According to r2SCAN+rVV10, TlInO4H2 (R-3m) has an incompressibility of 151 GPa.
According to r2SCAN+rVV10, Ni2OH2 (P1) (remark: the magnetic order is undecided) has a maximum on-site magnetic moment of 0.88 Bohr magnetons, a magnetic polarization J of 0.34 T, a magnitude of the spin polarization at the Fermi level of 72 % and an energy of the lowest non-ferromagnetic order relative to the ferromagnetic state of 0.0 meV per magnetic atom.